DFT results

Task: estimate the GGA-PBEsol result for the (11-20) surface plane of ordered Cd0.5Mg0.5Te (No. 156) (7.0 Å thin film).
Answer: CBM depth below vacuum 3.60 eV

Task: estimate the GGA-PBEsol result for a (110)-oriented film of LiCl (lithium chloride) (approximately 7 Å thick).
Answer: CBM depth below vacuum 1.61 eV

Q: What does MS2 give for the (100) surface of Ga2PAs (Pmn21) (4.0 Å film)?
A: The CBM depth below vacuum is 3.75 eV.

Task: estimate the GGA-PBE result for a (100)-oriented film of SnO2 (tin dioxide) (about 7 Å thick, with sulfur in place of the outermost oxygen).
Answer: CBM depth below vacuum 5.81 eV

Q: What does DFT-LDA give for a two-dimensional structure of ordered Mo0.5W0.5Se2?
A: The CBM depth below vacuum is 3.92 eV.

Task: estimate the GGA-PBEsol result for the (10-10) surface plane of 2H delafossite copper gallium oxide (5.1 Å thin film).
Answer: CBM depth below vacuum 4.15 eV

Q: What does PBE+D3 give for the (100) surface plane of Cd2HgF6 (No. 71) (7.7 Å thin film)?
A: The CBM depth below vacuum is 4.58 eV.

Task: estimate the GGA-PBE result for a two-dimensional structure of AlIn2Se2S (remark: doubtful).
Answer: CBM depth below vacuum 4.16 eV

Q: What does GGA-PBE give for a two-dimensional structure of BiSbS3?
A: The CBM depth below vacuum is 5.28 eV.

Q: What does GGA-PBE give for the (11-20) surface plane of CdZn2O3 (No. 156) (10.1 Å thin film)?
A: The CBM depth below vacuum is 4.96 eV.

Q: What does RPBE give for a sheet of BiGaS3?
A: The CBM depth below vacuum is 4.52 eV.

Task: estimate the DFT-LDA result for a two-dimensional structure of Al3In2GaTe2Se4 (remark: doubtful).
Answer: CBM depth below vacuum 4.07 eV

Task: estimate the HSE result for the (010) surface of GeSi2N4 (P21/m) (4.4 Å film).
Answer: CBM depth below vacuum 4.92 eV

Q: What does GGA-PBEsol give for the (11-20) surface plane of Pb3SSeTe (No. 156) (8.9 Å thin film)?
A: The CBM depth below vacuum is 3.71 eV.

Task: estimate the r²SCAN+D4 result for a two-dimensional structure of ordered Bi2S1.5Te1.5 (No. 12) (number of layers: 1).
Answer: CBM depth below vacuum 4.65 eV

Task: estimate the HSEsol result for a two-dimensional structure of GaSe (gallium selenide).
Answer: CBM depth below vacuum 3.67 eV

Q: What does r²SCAN give for the (11-20) surface plane of ordered InAs0.5Sb0.5 (No. 156) (6.7 Å thin film)?
A: The CBM depth below vacuum is 4.23 eV.

Task: estimate the HSE06@PBE result for a two-dimensional structure of Sn3S5Se (remark: doubtful).
Answer: CBM depth below vacuum 5.09 eV

Q: What does HSE give for the (110) surface plane of LuNiP (No. 216) (4.1 Å thin film) (remark: doubtful: the step to a band edge, which was taken from another method's bands, may not hold here)?
A: The CBM depth below vacuum is 2.64 eV.

Task: estimate the DFT-LDA result for a (110)-oriented film of BPC2 (approximately 11 Å in thickness, {112}-oriented in the parent tetragonal frame, gallium in place of the outermost boron).
Answer: CBM depth below vacuum 4.82 eV

Q: What does GGA-PBE give for a sheet of Al2Cl5F (remark: doubtful)?
A: The CBM depth below vacuum is 2.43 eV.

Task: estimate the BLYP result for the (010) surface plane of Bi3SbS2Te4 (No. 8) (8.4 Å thin film).
Answer: CBM depth below vacuum 3.85 eV

Q: What does PBEsol+D3 give for the (110) surface plane of chalcopyrite copper indium sulfide (No. 122) (5.9 Å thin film)?
A: The CBM depth below vacuum is 4.38 eV.
In experiments on CuInS2 (chalcopyrite, I-42d), the electron affinity is 4.04 eV.

Q: What does HSE give for a sheet of SnPtS4 (C2/m) (3 layers)?
A: The CBM depth below vacuum is 4.88 eV.